## the reaction IrCl(CO)3* → IrCl(CO)2* + CO* on Si-terminated IrSi(011) (axes b < a < c)
rev-vdW-DF2 results
remark: it probably has a faster way to split
length of the breaking Ir-C bond in the transition state: 2.55 Å
ν‡ (magnitude of the imaginary frequency, fixed slab): 67 cm⁻¹
net Bader charge on the adsorbate in the activated complex: -1.13 e
ZPE correction to the forward barrier: -0.01 eV